Calculated properties

formula  case  method  remark  result
gas-phase reaction Sn(NEt2)2 → Sn(NHEt)(NEt2) + C2H4  -  PBE0-D3(BJ)  not checked against measurements  reaction enthalpy at 298 K 73.1 kJ mol⁻¹; entropy change of the reaction at 298 K and 1 bar 172 J/(mol K)
an interstitial O2 molecule in amorphous InGaZnO4 of low density (5.53 g/cm³)  Fermi level at the conduction band minimum, against O2 gas  DD-PBE0  a learned potential made the glass; not checked against measurements, and a related check on crystals missed; without dispersion  standard deviation σ of ΔEf(q = 0) over sites adjoining voids 0.33 eV; standard deviation σ of ΔEf(q = -1) over sites adjoining voids 0.33 eV; standard deviation σ of ΔEf(q = -2) over sites adjoining voids 0.42 eV
HCOOH* dissociation to COOH* + H* at the (111) surface of molybdenum  -  RPBE//rev-vdW-DF2  -  forward activation barrier from the adsorbed reactant 0.40 eV; Ea,app (from the gas-phase reactant) -0.50 eV
Si atom at the [1-100]-axis symmetric tilt grain boundary on the (11-22) plane of hcp Ru  areal solute density 1/0.95 nm⁻²  DFT-PBEsol  only its sign in r2SCAN was checked against measurements  effect of solute on work of separation, per solute atom, Rice-Wang (positive = cohesion-enhancing, negative = embrittling), ground-state solute site on either fracture surface -1.31 eV
the Σ17 (410)[001] symmetric tilt grain boundary in rutile TiO2  -  DFT-HSE06  not checked against measurements; may depend on the cell's size  GB energy 1.057 J m-2
[Fe(C2H3O2)(H2O)5]²⁺ in aqueous solution  octahedral, sextet, ligand bound by 1 carboxyl O; ligand, in any protonation state: acetate  B3LYP-D4/C-PCM with 12 explicit outer waters  -  average Fe–O(carboxyl) bond length 1.963 Å; average iron–water bond length 2.061 Å; number of H-bonds donated to outer-shell waters 9; number of solute–outer water hydrogen bonds with the solute as acceptor 3
amorphous Si3N4  one He atom, at one cell's lowest site, centred 2.38 Å from the nearest atom of the undisturbed glass, closest contact He to N 2.43 Å  rev-vdW-DF2 on r2SCAN+rVV10 geometries  not checked against measurements; a learned potential made the glass  binding energy of the dissolved species in the host (free gas as zero, negative if bound) 0.32 eV
gas-phase reaction e + Ga(CF3) → Ga⁺ + CF3 + 2e  -  r2SCAN-D4//ωB97X-D3(BJ)  not checked against measurements  0 K thermochemical threshold energy 8.74 eV
P42/nmc tetragonal ZrO2, Gd on 6.25% of cation sites, compensating O vacancies on 1.56% of O sites  epitaxially strained to the (111) plane of the polar phase at -3% biaxial strain, in its own lowest-energy orientation, single Zr30Gd2O63 SQS  r2SCAN+rVV10  this method missed its lab check; the tetragonal cell is distorted, and is tetragonal only on average  energy relative to the antipolar Pbca film -37.2 meV per formula unit
single interstitial Ru atom in a-SiOCN:H with 11% H  charge state q = 0, arithmetic mean over cells  DFT-r2SCAN  the glass is a bond-switching model  q_Bader(Ru) at the migration saddle 0.12 e; total magnetic moment at the transition state of migration 0.7 Bohr magnetons; nearest-neighbor distance of Ru at the transition state of migration 1.93 Å; transition-state strain energy of the glass matrix for migration 1.83 eV
initially bare amorphous HfO2, after adsorbing 5.0 HCl per nm²  reaction HCl(g) → HCl(surface, split or whole), 1.20 nm² cell  rev-vdW-DF2//r2SCAN+rVV10  not checked against measurements; a rebuilt layer, which a real surface needn't reach; one patch of a glass that a learned potential made  mean differential reaction energy over the range from zero to this coverage -1.51 eV; ΔEr averaged over the coverage interval starting at 2.5 nm⁻² and ending at this coverage -1.20 eV
gas-phase ion-pair formation e⁻ + PCl2(OiPr) → PCl2⁻ + OiPr⁺ (rearranged) + e⁻  -  CCSD(T)//ωB97X-D3(BJ)  not checked against measurements  0 K thermochemical threshold energy 7.94 eV